Relaxed structures from a DFT study of a Ge vacancy near the interface of SiO2 on relaxed Si0.25Ge0.75(001)

They can include metastable forms and reference structures, such as a clean host or a free molecule. Learned potentials proposed many of the starting structures, and made any amorphous part.

A periodic cell (Ge139H8O144Si132, charge -3, net moment 1 μB), relaxed in HSE06:
423
Lattice="11.2212 11.2212 0 -11.2212 11.2212 0 0.0683 0.5976 30.4881" pbc="T T T"
O -0.676 5.559 0.102
O -0.687 16.793 0.11
O -0.102 0.317 0.354
O -0.102 11.547 0.355
Ge 1.661 7.411 0.526
O -5.857 9.279 0.467
O 5.366 9.278 0.463
O -7.662 11.105 0.521
O 3.567 11.1 0.457
Ge 6.672 12.381 0.515
Ge 1.648 18.654 0.532
Ge -4.615 12.412 0.573
Si 4.792 16.045 0.742
Si 0.956 1.472 0.846
Si 4.777 4.814 0.763
Si -4.542 6.381 0.76
Si -1.153 10.384 0.837
Si 0.964 12.702 0.817
Si -4.551 17.587 0.768
Si -1.584 4.481 0.922
Si 10.074 10.379 0.859
Si -1.599 15.713 0.914
Si -5.35 8.369 1.743
Si 5.874 8.366 1.739
Si 2.753 11.592 1.829
Ge 2.876 5.784 1.915
Si -8.506 11.576 1.895
Ge 5.67 14.154 1.936
Ge 2.901 17.038 1.889
Ge 0.078 8.652 1.971
Ge -2.902 11.416 2.043
Ge -5.664 14.14 2.034
Ge 0.102 19.898 2.02
Ge 8.351 11.439 2.063
Ge -0.165 14.262 2.115
Ge -0.184 3.023 2.15
Ge -2.907 5.751 2.341
Ge -2.92 16.956 2.355
Ge -6.943 7.278 3.303
Ge 4.281 7.259 3.291
Ge -4.201 9.838 3.344
Ge 7.068 9.814 3.32
Ge 1.574 10.024 3.323
Ge 4.168 12.827 3.332
Ge 1.454 15.63 3.348
Ge 1.456 4.354 3.408
Ge -1.376 7.29 3.436
Ge -9.706 10.085 3.429
Ge -1.376 18.5 3.433
Ge -1.529 12.832 3.52
Ge -7.214 12.862 3.48
Ge -1.445 1.524 3.599
Ge -4.241 15.405 3.613
Ge 7.024 15.398 3.598
Ge -5.701 11.305 4.711
Ge 5.607 11.312 4.684
Ge 0.028 11.366 4.744
Ge 5.534 5.738 4.813
Ge -5.645 5.752 4.777
Ge 0.005 5.785 4.769
Si -2.766 8.622 4.835
Si 2.906 8.62 4.759
Si -8.304 8.654 4.766
Si 2.83 14.23 4.767
Ge 0.029 17.018 4.787
Si 8.484 8.623 4.852
Si -2.742 2.945 4.978
Si 2.571 2.923 5.045
Si -2.804 14.158 5.007
Ge 0.258 0.389 5.051
Ge 1.472 7.206 6.123
Ge 7.054 7.166 6.135
Si 4.24 9.979 6.143
Si 9.91 10.027 6.095
Ge 1.433 12.818 6.135
Ge 1.471 18.468 6.129
Si -1.283 4.327 6.22
Si 4.12 4.344 6.168
Ge -4.15 7.151 6.156
Si -7.05 10.012 6.224
Si -1.372 9.987 6.168
Ge -4.264 12.708 6.193
Ge 7.034 12.709 6.18
Si -1.369 15.606 6.198
Si 4.185 15.593 6.167
Ge 0.394 2.791 7.149
Ge -8.61 11.599 7.263
Ge -2.718 5.731 7.548
Ge -5.597 8.601 7.516
Ge 0.027 8.594 7.55
Ge 5.649 8.61 7.537
Ge 2.855 11.379 7.542
Ge 5.611 14.183 7.532
Ge 2.831 5.776 7.588
Ge -2.773 11.348 7.574
Ge 8.529 11.346 7.557
Ge -5.678 14.179 7.566
Ge 0.025 14.21 7.568
Ge -2.768 16.99 7.58
Ge 2.825 17.002 7.553
Ge 0.026 19.863 7.552
Ge -1.215 1.639 8.812
Ge 1.409 4.279 8.895
Ge -9.68 10.032 8.902
Ge -7.102 12.726 8.926
Ge -6.985 7.2 8.964
Ge -1.385 7.185 8.992
Ge 4.232 7.218 8.964
Ge -4.173 9.941 8.99
Ge 1.458 9.97 8.989
Ge 7.091 9.973 8.969
Ge -1.39 12.8 8.983
Ge 4.218 12.811 8.996
Ge -4.179 15.543 8.966
Ge 7.087 15.543 8.964
Ge 1.448 15.585 8.994
Ge -1.377 18.434 8.979
Si -2.66 2.941 10.293
Ge 0.029 5.704 10.34
Si -8.364 14.216 10.344
Ge 5.63 16.967 10.348
Ge 0.055 22.601 10.325
Si -8.367 8.603 10.352
Si -2.781 8.583 10.381
Si 2.868 8.591 10.389
Ge -5.6 11.398 10.355
Ge 0.029 11.38 10.398
Ge 5.664 11.382 10.378
Si -2.755 14.194 10.382
Si 2.852 14.218 10.393
Ge -5.606 16.981 10.361
Ge -0.001 16.972 10.387
Si -2.776 19.815 10.381
Si -1.378 4.323 11.731
Ge 1.459 7.135 11.722
Si -6.971 9.963 11.717
Si -1.406 9.959 11.722
Si 4.257 9.974 11.734
Ge -9.751 12.832 11.743
Ge 7.139 12.827 11.729
Si -7.008 15.581 11.73
Si 4.231 15.592 11.746
Ge 1.47 18.385 11.729
Si -1.382 21.205 11.687
Ge -4.186 7.174 11.755
Ge -4.143 12.806 11.767
Ge 1.466 12.833 11.788
Si -1.392 15.555 11.76
Ge -4.185 18.406 11.752
Ge -2.778 5.711 13.114
Ge -0.024 8.537 13.059
Ge -8.307 11.389 13.11
Ge 2.923 11.387 13.134
Ge 8.511 11.362 13.148
Ge -5.561 14.279 13.134
Ge 5.69 14.271 13.119
Ge -2.789 16.95 13.131
Ge -0.027 19.779 13.053
Ge 0.036 3.004 13.183
Ge 2.841 5.711 13.182
Ge -5.632 8.578 13.165
Ge 5.595 8.579 13.175
Ge -2.728 11.363 13.166
Ge 0.024 14.235 13.209
Ge 2.837 16.94 13.185
Ge 1.408 9.951 14.395
Ge 1.409 21.183 14.391
Ge -1.375 7.089 14.525
Ge -6.876 12.825 14.549
Ge 4.366 12.832 14.549
Ge -1.372 18.325 14.525
Ge 4.138 7.198 14.617
Ge -4.122 9.911 14.559
Ge 7.109 9.922 14.553
Ge -1.37 12.816 14.621
Ge 9.857 12.821 14.607
Ge 4.139 18.423 14.617
Ge 1.458 4.339 14.7
Ge 1.463 15.566 14.71
Ge -4.215 15.676 14.662
Ge 7.014 15.677 14.657
Si -2.7 8.52 15.92
Si 2.664 8.601 15.915
Ge 0.109 11.344 15.928
Si -2.7 19.748 15.922
Si 2.66 19.827 15.911
Ge 0.106 22.569 15.924
Ge -5.454 11.367 15.97
Ge 5.777 11.368 15.973
Si -8.32 14.096 16.02
Si 2.911 14.097 16.019
Si -2.787 14.236 15.975
Si 8.439 14.233 15.968
Ge 0.026 5.818 16.11
Ge 5.574 5.928 16.122
Ge 0.021 17.045 16.113
Ge 5.575 17.15 16.116
Ge -7.443 10.382 17.014
Ge 3.786 10.381 17.011
Si -0.897 9.517 17.088
Si -9.162 12.093 17.104
Si 2.067 12.091 17.099
Si -0.897 20.744 17.09
Si 0.829 7.832 17.248
Si 0.828 19.058 17.247
Si -4.004 12.772 17.325
Si 7.225 12.777 17.329
Si -4.15 7.382 17.413
Si 7.071 7.385 17.415
Si -6.946 15.521 17.359
Si 4.281 15.525 17.359
Ge -1.305 4.206 17.463
Ge -1.308 15.429 17.468
H -0.29 3.169 17.968
H -0.29 14.393 17.97
O -2.814 12.143 18.306
O 8.411 12.147 18.314
O -3.471 6.274 18.384
O -3.466 17.5 18.385
O 3.311 5.07 18.493
O -4.713 8.541 18.457
O 6.507 8.54 18.462
H -7.248 10.03 18.488
H 3.981 10.032 18.486
Si -5.67 13.896 18.516
Si 5.556 13.9 18.516
O 3.315 16.29 18.496
O -1.319 9.964 18.626
O -1.316 21.189 18.629
O -9.353 12.052 18.77
O 1.872 12.052 18.764
O 1.013 7.704 18.905
O 1.015 18.928 18.904
O -6.85 12.841 18.966
O 4.371 12.843 18.95
Si -2.331 5.488 19.207
Si -2.33 16.713 19.214
Si -2.203 11.091 19.367
Si 9.02 11.092 19.372
O 0.906 5.219 19.65
Si -8.283 12.819 19.707
Si 2.943 12.819 19.7
O 0.915 16.445 19.66
Si 2.399 4.632 19.752
O -1.273 6.588 19.782
Si 2.405 15.852 19.757
O -1.268 17.809 19.787
O 2.298 3.054 19.877
Si -4.55 9.155 19.942
Si 6.673 9.154 19.948
O 2.298 14.272 19.876
O -5.003 14.404 19.906
O 6.201 14.402 19.918
Si 0.326 6.697 19.966
O -3.49 10.365 20.041
O 7.732 10.365 20.043
Si 0.331 17.923 19.969
O -3.062 4.808 20.497
O -5.991 9.695 20.485
O 5.231 9.693 20.489
O -1.244 11.837 20.466
O 9.978 11.834 20.475
O -3.066 16.041 20.507
O -4.07 8.008 20.999
O 7.153 8.008 21.006
Si -4.51 15.48 20.977
Si 6.714 15.482 20.977
O 2.994 5.154 21.149
O -5.631 16.641 21.058
O 5.603 16.654 21.057
O -8.023 12.221 21.172
O 3.212 12.216 21.161
O 3.008 16.364 21.154
O 4.003 7.523 21.305
O 3.996 18.744 21.286
O 0.662 7.138 21.482
O 0.665 18.374 21.483
Si 4.235 5.98 21.717
Si -6.777 9.008 21.73
Si 4.45 9.01 21.74
Si 4.243 17.207 21.711
Si -0.636 11.483 21.933
Si 10.578 11.479 21.945
O -8.068 9.844 22.197
O 3.157 9.847 22.202
O -1.128 9.97 22.178
O -10.253 11.463 22.183
O 0.975 11.475 22.167
O -1.148 21.193 22.191
Si -8.645 11.357 22.371
Si 2.582 11.361 22.362
O -4.375 14.708 22.377
O 6.855 14.719 22.381
Si -4.272 8.006 22.606
Si 6.949 8 22.612
O -5.66 8.813 22.915
O 5.571 8.824 22.922
O -1.278 12.482 23.023
O 9.938 12.481 23.032
Si 0.507 6.899 23.066
Si 0.515 18.131 23.067
O -4.317 6.5 23.17
O -4.344 17.713 23.17
O 4.209 5.809 23.324
O 4.229 17.052 23.319
O -0.202 5.49 23.401
O -3.053 8.696 23.355
O 8.18 8.655 23.371
O -0.204 16.725 23.394
Si -1.536 9.156 23.494
Si -1.536 20.373 23.511
O -0.457 8.003 23.716
O -0.434 19.242 23.731
O 1.932 6.989 23.805
O -8.108 11.878 23.807
O 3.112 11.89 23.797
O 1.943 18.21 23.799
Si -4.64 14.269 23.9
Si 6.582 14.28 23.902
O -5.998 13.425 24.066
O 5.217 13.445 24.06
O -3.471 13.248 24.332
O 7.738 13.245 24.337
O -1.343 3.462 24.386
Si -1.863 13.187 24.351
Si 9.347 13.184 24.359
O -1.323 14.683 24.383
Si 3.205 6.295 24.5
Si 3.22 17.527 24.495
Si -1.08 5.005 24.669
Si -4.047 5.936 24.667
Si -1.079 16.232 24.66
Si -4.058 17.145 24.663
O -2.449 5.843 24.842
O -1.548 10.07 24.786
O -4.657 15.64 24.782
O 6.572 15.651 24.784
O -2.458 17.054 24.825
O -1.567 21.288 24.802
Si -7.125 12.602 24.88
Si 4.098 12.608 24.87
O 2.791 5.014 25.371
O 3.935 7.382 25.438
O 2.811 16.238 25.357
O 3.939 18.617 25.438
O -4.697 7.001 25.71
O 6.52 6.982 25.716
O -1.409 12.436 25.708
O 9.8 12.436 25.717
O -8.01 13.677 25.682
O 3.214 13.674 25.686
O 4.76 11.579 25.945
O -0.254 5.168 26.034
Si -0.994 10.906 26.009
Si 10.214 10.906 26.023
O -6.468 11.585 25.969
O -0.258 16.412 26.026
O 0.618 10.779 26.109
O 0.604 21.999 26.119
Si 3.221 3.878 26.428
Si -6.032 7.603 26.448
Si 5.184 7.588 26.448
Si 3.231 15.103 26.418
O -6.008 9.168 26.877
O 5.214 9.158 26.857
O -6.568 15.422 27.089
O 4.661 15.42 27.085
Si -6.724 10.59 27.245
Si 4.508 10.584 27.222
O -1.636 10.296 27.357
O 9.574 10.303 27.376
O -8.331 10.43 27.36
O 2.9 10.437 27.355
Si -9.808 11.03 27.508
Si 1.423 11.033 27.498
O 2.189 3.829 27.638
Si -0.491 5.086 27.625
O 2.188 15.063 27.619
Si -0.498 16.316 27.617
O 4.998 6.712 27.791
O -9.899 12.604 27.797
O 1.327 12.608 27.787
O 5.004 17.936 27.782
O -1.996 5.581 27.97
O -2.004 16.805 27.963
O -0.279 14.781 28.131
O -0.273 3.56 28.158
Si -5.984 16.389 28.244
Si 5.243 16.393 28.235
O 0.582 6.1 28.295
O -4.422 15.989 28.336
O 6.804 15.994 28.34
O 0.576 17.314 28.305
Si 1.175 2.859 28.415
Si 1.173 14.09 28.388
Si -0.918 9.755 28.707
O 0.637 10.242 28.665
O -6.225 11.167 28.687
O 5.028 11.152 28.657
Si -0.925 20.975 28.721
O 0.632 21.457 28.674
O -0.869 8.161 28.866
O -0.873 19.377 28.858
Si -3.152 5.437 29.094
Si -3.159 16.654 29.088
Si 0.176 7.083 29.528
Si 0.174 18.309 29.532
H 7.388 13.53 29.733
O -6.693 16.197 29.675
O 4.521 16.209 29.66
O -3.701 6.833 29.751
H -3.908 13.604 29.806
O -3.709 18.042 29.759
O -1.727 10.398 29.934
O 1.55 14.05 29.944
O 1.557 2.812 29.967
O 9.496 10.378 29.959
O -2.563 4.476 30.27
Si -6.155 11.333 30.341
Si 5.095 11.327 30.307
O -2.557 15.69 30.258
H 2.724 9.022 30.442
H 2.725 20.24 30.433

A periodic cell (Ge139H8O144Si132, charge -4), relaxed in HSE06:
423
Lattice="11.2212 11.2212 0 -11.2212 11.2212 0 0.0683 0.5976 30.4881" pbc="T T T"
O -0.673 5.56 0.094
O -0.659 16.778 0.097
O -0.082 0.319 0.349
O -0.084 11.528 0.366
Ge 1.684 7.405 0.523
O -5.838 9.285 0.462
O 5.381 9.282 0.458
O -7.635 11.123 0.461
O 3.577 11.102 0.464
Ge -4.55 12.405 0.524
Ge 6.687 12.383 0.525
Ge 1.663 18.66 0.538
Si 4.804 16.044 0.748
Si 0.977 1.474 0.846
Si 4.803 4.824 0.755
Si -4.529 6.379 0.766
Si 0.972 12.691 0.826
Si -4.531 17.602 0.766
Si -1.567 4.473 0.92
Si -1.135 10.365 0.853
Si 10.093 10.386 0.863
Si -1.586 15.721 0.915
Si -5.337 8.37 1.74
Si 5.888 8.374 1.742
Si 2.763 11.588 1.839
Ge 2.89 5.772 1.912
Si -8.455 11.583 1.859
Ge 5.678 14.152 1.946
Ge 2.912 17.038 1.892
Ge 0.092 8.626 1.981
Ge -2.886 11.402 2.045
Ge -5.595 14.138 1.971
Ge 0.124 19.913 2.026
Ge 8.375 11.449 2.076
Ge -0.16 14.259 2.115
Ge -0.156 3.03 2.151
Ge -2.893 5.738 2.343
Ge -2.897 16.977 2.354
Ge -6.932 7.281 3.304
Ge 4.294 7.255 3.283
Ge -4.185 9.824 3.348
Ge 7.083 9.821 3.323
Ge 1.583 10.013 3.327
Ge 4.174 12.825 3.341
Ge 1.457 15.631 3.349
Ge 1.52 4.31 3.423
Ge -9.673 10.114 3.409
Ge -7.143 12.886 3.403
Ge -1.361 18.522 3.441
Ge -1.349 7.25 3.458
Ge -1.523 12.827 3.522
Ge -1.414 1.538 3.612
Ge -4.223 15.415 3.593
Ge 7.037 15.393 3.609
Ge -5.692 11.308 4.682
Ge 5.614 11.31 4.692
Ge 0.032 11.358 4.744
Ge 0.032 5.724 4.785
Ge 5.538 5.731 4.813
Ge -5.637 5.752 4.777
Si -2.751 8.601 4.834
Si 2.912 8.605 4.76
Si -8.295 8.668 4.755
Si 2.831 14.231 4.77
Ge 0.035 17.026 4.789
Si 8.505 8.651 4.867
Si 2.585 2.774 5.01
Si -2.728 2.943 4.995
Si -2.801 14.161 5
Ge 0.337 0.446 5.063
Si 4.097 4.294 6.096
Ge 1.476 7.183 6.122
Ge 7.061 7.173 6.121
Si 4.241 9.971 6.143
Si 9.938 10.071 6.096
Ge 1.434 12.815 6.136
Ge 1.474 18.485 6.125
Ge -4.155 7.155 6.166
Si -7.066 10.049 6.212
Si -1.368 9.976 6.168
Ge -4.265 12.706 6.181
Ge 7.039 12.706 6.187
Si -1.369 15.61 6.194
Si 4.186 15.597 6.169
Si -1.264 4.286 6.271
Ge 0.346 2.666 7.222
Ge -8.665 11.647 7.236
Ge -2.719 5.722 7.545
Ge -5.615 8.622 7.502
Ge 0.028 8.577 7.547
Ge 5.639 8.59 7.538
Ge 2.854 11.372 7.541
Ge -5.691 14.183 7.539
Ge 5.609 14.184 7.534
Ge 2.823 17.012 7.55
Ge 2.819 5.715 7.561
Ge -2.775 11.346 7.564
Ge 8.526 11.349 7.579
Ge 0.022 14.211 7.565
Ge -2.772 16.994 7.575
Ge 0.024 19.878 7.553
Ge -1.287 1.669 8.881
Ge 1.363 4.251 8.89
Ge 4.207 7.182 8.942
Ge -9.69 10.056 8.904
Ge -7.125 12.741 8.906
Ge -6.998 7.219 8.962
Ge -1.395 7.181 8.995
Ge -4.183 9.946 8.985
Ge 1.453 9.961 8.985
Ge 7.077 9.963 8.965
Ge -1.395 12.798 8.977
Ge 4.212 12.81 8.995
Ge -4.19 15.538 8.951
Ge 7.073 15.55 8.973
Ge 1.444 15.59 8.99
Ge -1.381 18.439 8.973
Si -2.718 2.942 10.343
Ge 0.019 5.699 10.343
Ge -5.623 11.405 10.339
Si -8.384 14.222 10.341
Ge 5.612 16.977 10.345
Ge 0.021 22.603 10.334
Si -8.389 8.615 10.352
Si -2.792 8.586 10.376
Si 2.858 8.572 10.379
Ge 0.023 11.376 10.392
Ge 5.652 11.375 10.379
Si -2.766 14.194 10.372
Si 2.844 14.219 10.39
Ge -5.617 16.972 10.353
Ge -0.01 16.974 10.383
Si -2.787 19.812 10.382
Si -1.399 4.329 11.741
Ge 1.441 7.134 11.723
Si -6.983 9.968 11.714
Si -1.417 9.961 11.718
Si 4.242 9.963 11.727
Ge -9.767 12.831 11.74
Si -7.022 15.579 11.728
Si 4.217 15.598 11.747
Ge -4.198 18.4 11.745
Ge 1.458 18.387 11.729
Si -1.399 21.202 11.696
Ge -4.197 7.179 11.753
Ge -4.159 12.807 11.756
Ge 1.456 12.832 11.782
Ge 7.095 12.825 11.76
Si -1.402 15.554 11.753
Ge -2.793 5.718 13.12
Ge -0.036 8.541 13.059
Ge -8.32 11.391 13.108
Ge 2.91 11.382 13.13
Ge -5.573 14.279 13.131
Ge 5.657 14.274 13.138
Ge -2.801 16.946 13.127
Ge -0.043 19.775 13.056
Ge 0.022 3.004 13.182
Ge 2.83 5.712 13.18
Ge -5.644 8.583 13.163
Ge 5.584 8.575 13.171
Ge -2.742 11.367 13.159
Ge 8.49 11.36 13.155
Ge 0.013 14.234 13.204
Ge 2.822 16.941 13.186
Ge 1.393 9.955 14.397
Ge 1.397 21.182 14.389
Ge -1.389 7.096 14.528
Ge -6.888 12.826 14.548
Ge -1.386 18.321 14.525
Ge 4.125 7.198 14.616
Ge -4.134 9.915 14.557
Ge 7.093 9.918 14.557
Ge -1.382 12.816 14.617
Ge 4.338 12.83 14.559
Ge 9.844 12.821 14.607
Ge 4.128 18.424 14.617
Ge 1.445 4.339 14.697
Ge 1.45 15.564 14.71
Ge -4.227 15.674 14.66
Ge 6.998 15.68 14.661
Si -2.712 8.527 15.922
Si 2.651 8.603 15.914
Ge 0.096 11.347 15.932
Si -2.712 19.747 15.923
Si 2.649 19.827 15.91
Ge 0.095 22.569 15.924
Ge -5.464 11.369 15.972
Ge 5.761 11.365 15.977
Si -8.332 14.098 16.019
Si 2.888 14.095 16.031
Si -2.798 14.235 15.973
Si 8.426 14.234 15.968
Ge 0.014 5.821 16.107
Ge 5.564 5.93 16.12
Ge 0.01 17.044 16.11
Ge 5.562 17.152 16.121
Ge -7.454 10.383 17.013
Ge 3.769 10.38 17.018
Si -0.908 9.518 17.091
Si -9.173 12.094 17.102
Si 2.05 12.09 17.111
Si -0.907 20.742 17.088
Si 0.818 7.833 17.247
Si 0.818 19.057 17.246
Si -4.01 12.773 17.327
Si 7.213 12.776 17.327
Si -4.162 7.387 17.414
Si 7.061 7.386 17.415
Si -6.956 15.522 17.355
Si 4.267 15.524 17.36
Ge -1.318 4.209 17.46
Ge -1.318 15.43 17.463
H -0.304 3.174 17.973
H -0.303 14.395 17.975
O -2.823 12.147 18.317
O 8.401 12.15 18.317
O -3.479 6.285 18.392
O -3.477 17.505 18.392
O 3.306 5.064 18.5
O -4.725 8.547 18.459
O 6.497 8.544 18.463
H -7.264 10.028 18.488
H 3.96 10.022 18.491
Si -5.678 13.899 18.511
Si 5.546 13.9 18.513
O 3.309 16.288 18.506
O -1.325 9.967 18.632
O -1.325 21.189 18.63
O 1.861 12.05 18.778
O -9.363 12.055 18.77
O 1.007 7.702 18.906
O 1.007 18.924 18.905
O -6.859 12.843 18.958
O 4.363 12.844 18.957
Si -2.338 5.492 19.206
Si -2.337 16.713 19.209
Si -2.21 11.092 19.372
Si 9.012 11.093 19.371
O 0.904 5.217 19.659
Si -8.288 12.816 19.704
Si 2.936 12.817 19.708
O 0.905 16.44 19.662
Si 2.395 4.628 19.759
O -1.277 6.586 19.788
Si 2.396 15.849 19.763
O -1.277 17.807 19.79
O 2.292 3.049 19.892
Si -4.557 9.158 19.944
Si 6.666 9.158 19.947
O 2.291 14.271 19.891
O -5.027 14.408 19.909
O 6.196 14.404 19.914
Si 0.322 6.696 19.968
O -3.495 10.365 20.049
O 7.726 10.368 20.046
Si 0.323 17.92 19.968
O -3.07 4.812 20.497
O -5.996 9.698 20.492
O 5.226 9.698 20.494
O -1.25 11.836 20.474
O 9.973 11.832 20.476
O -3.07 16.033 20.499
O -4.078 8.006 20.998
O 7.148 8.012 21.005
Si -4.515 15.483 20.972
Si 6.708 15.481 20.974
O 5.592 16.648 21.062
O -5.629 16.652 21.06
O 2.995 5.149 21.155
O -8.018 12.21 21.165
O 3.21 12.215 21.169
O 2.995 16.367 21.161
O 3.992 7.524 21.292
O 3.991 18.744 21.286
O 0.661 7.141 21.483
O 0.662 18.368 21.482
Si 4.233 5.985 21.713
Si -6.781 9.006 21.735
Si 4.441 9.008 21.738
Si 4.234 17.207 21.714
Si -0.64 11.481 21.94
Si 10.579 11.478 21.943
O -8.072 9.842 22.207
O 3.149 9.844 22.206
O -1.13 9.969 22.186
O -10.252 11.47 22.178
O 0.971 11.475 22.172
O -1.134 21.188 22.192
Si -8.644 11.357 22.369
Si 2.578 11.36 22.368
O -4.373 14.713 22.373
O 6.857 14.712 22.375
Si -4.276 8 22.604
Si 6.945 8.007 22.611
O -5.663 8.806 22.918
O 5.557 8.812 22.922
O -1.279 12.479 23.032
O 9.936 12.476 23.032
Si 0.506 6.897 23.067
Si 0.506 18.119 23.065
O -4.318 6.492 23.163
O -4.323 17.718 23.166
O 4.215 5.826 23.321
O 4.218 17.056 23.322
O -0.203 5.487 23.396
O -3.055 8.688 23.352
O 8.162 8.693 23.367
O -0.201 16.706 23.391
Si -1.54 9.151 23.5
Si -1.541 20.372 23.509
O -0.461 7.998 23.72
O -0.464 19.215 23.721
O 1.93 6.989 23.806
O -8.11 11.887 23.802
O 3.11 11.886 23.804
O 1.93 18.212 23.806
Si -4.64 14.275 23.895
Si 6.583 14.274 23.896
O 5.22 13.435 24.048
O -5.999 13.431 24.053
O 7.743 13.246 24.338
O -3.474 13.253 24.332
O -1.331 3.455 24.39
Si -1.867 13.183 24.36
Si 9.351 13.18 24.361
O -1.319 14.675 24.401
Si 3.209 6.303 24.499
Si 3.21 17.529 24.499
Si -1.076 5.002 24.668
Si -4.049 5.928 24.661
Si -1.073 16.225 24.666
Si -4.051 17.149 24.661
O -2.452 5.83 24.835
O -1.56 10.062 24.793
O -4.658 15.646 24.776
O 6.566 15.645 24.777
O -2.453 17.047 24.83
O -1.547 21.278 24.806
Si -7.121 12.607 24.873
Si 4.101 12.609 24.87
O 2.803 5.018 25.367
O 3.937 7.393 25.435
O 2.807 16.24 25.363
O 3.934 18.617 25.44
O -4.7 6.994 25.7
O 6.523 6.992 25.705
O -1.422 12.426 25.716
O 9.803 12.428 25.716
O -7.998 13.683 25.681
O 3.224 13.682 25.681
O 4.77 11.587 25.947
O -0.249 5.179 26.028
Si -1.001 10.898 26.015
Si 10.229 10.901 26.026
O -6.457 11.585 25.951
O -0.246 16.417 26.025
O 0.612 10.775 26.104
O 0.62 22.003 26.118
Si 3.234 3.884 26.427
Si -6.031 7.6 26.443
Si 5.19 7.598 26.442
Si 3.239 15.107 26.422
O -5.997 9.167 26.856
O 5.221 9.168 26.851
O -6.554 15.431 27.083
O 4.67 15.429 27.081
Si -6.706 10.591 27.232
Si 4.512 10.591 27.223
O 2.903 10.443 27.338
O -1.635 10.291 27.367
O 9.591 10.301 27.379
O -8.314 10.439 27.356
Si -9.792 11.035 27.508
Si 1.424 11.036 27.49
O 2.201 3.834 27.634
Si -0.483 5.09 27.622
O 2.204 15.059 27.63
Si -0.483 16.325 27.618
O 5.007 6.722 27.782
O -9.885 12.61 27.791
O 1.326 12.613 27.77
O 5.012 17.94 27.781
O -1.989 5.583 27.964
O -1.989 16.813 27.962
O -0.264 3.56 28.142
O -0.265 14.79 28.133
Si -5.971 16.4 28.239
Si 5.255 16.398 28.237
O 0.593 6.098 28.291
O -4.407 16.007 28.328
O 6.816 15.998 28.334
O 0.595 17.326 28.294
Si 1.185 2.865 28.412
Si 1.18 14.088 28.391
Si -0.908 9.752 28.714
O 0.645 10.247 28.661
O -6.183 11.16 28.662
O 5.025 11.157 28.659
Si -0.907 20.978 28.728
O 0.649 21.459 28.672
O -0.851 8.157 28.858
O -0.855 19.38 28.865
Si -3.141 5.437 29.095
Si -3.145 16.669 29.088
Si 0.192 7.082 29.53
Si 0.197 18.313 29.533
H -3.795 13.523 29.747
H 7.391 13.536 29.738
O -6.682 16.213 29.665
O 4.535 16.21 29.661
O -3.691 6.831 29.752
O -3.69 18.061 29.752
O -1.712 10.387 29.945
O 1.556 14.032 29.945
O 1.562 2.823 29.961
O 9.512 10.387 29.96
O -2.549 4.471 30.263
Si -6.118 11.337 30.318
Si 5.105 11.332 30.313
O -2.551 15.704 30.258
H 2.723 9.029 30.42
H 2.742 20.242 30.435
